Calculated properties

- SrCaIr$_4$Ge$_4$ (space group Cmmm), biaxially strained by +1% in the (001) plane: r²SCAN lowest optical phonon at the zone centre (negative if imaginary) 76.21 cm⁻¹